Calculated properties

## Y2ZrO5 [Pnma]
derived from r2SCAN and from diffusion Monte Carlo on cohesion (with LDA's fixed nodes) results
cohesive energy per volume by diffusion Monte Carlo: 0.635 eV/Å³